First-principles data

slab model of the tetragonal ZrO₂ (112) surface (P42/nmc, free-standing, 8 cation layers), NH₃ adsorbed on both surfaces at 3 per 37 Å² each, indexed to lattice parameters 3.6, 3.6 and 5.2 Å by r2SCAN+rVV10 (remark: not checked against measurements; it may have no barrier to the lower form; only metastable) => ⟨q_Bader⟩ of surface O_3c -1.32 e, mean metal–ligand bond length of surface OH species attached to 2 metal centres 2.29 Å, avg. OH Bader charge (at the surface, bound to 2 cations) -0.73 e
wurtzite GaN (11-20) slab model (space group P63mc, 10 cation layers, no substrate), with 4 adsorbed H₂O per face in a 29 Å² surface unit cell by r2SCAN+rVV10 (remark: not checked against measurements) => ⟨q_Bader⟩ of surface O_3c -1.30 e, average M–OH bond length for surface OH coordinated to 1 cation 1.82 Å, mean QTAIM charge of surface OH with 1 nearest-neighbour cation -0.68 e
wurtzite AlN (10-10) slab model (space group P63mc, 6 cation layers, no substrate), double-sided adsorption, 3 H₂O per side per (2×1) cell of 31 Å² by r2SCAN+rVV10 (remark: not checked against measurements) => ⟨q_Bader⟩ of surface O_3c -1.69 e, average M–OH bond length for surface OH coordinated to 1 cation 1.70 Å, mean QTAIM charge of surface OH with 1 nearest-neighbour cation -0.85 e